Task: estimate the ωB97X-D3(BJ) result for gaseous TaO(OH)(OtBu)2 (name: bis(tert-butoxo)(hydroxo)oxotantalum).
Answer: Hirshfeld charge on the Ta atom 0.85 e, Hirshfeld charge on the lone O on the central Ta -0.44 e, Hirshfeld charge on the hydroxo ligand -0.17 e and Hirshfeld charge on each tert-butoxo ligand -0.12 e